Simulation summary

We ran vdW-DF-cx on PbGeO2 (#129) and found that its volume is 17.6 Å³/atom.
When GaGeSbS4 (I-4m2) is calculated with MACE-MPA-0 (machine-learned potential), the formation energy is -0.22 eV/atom.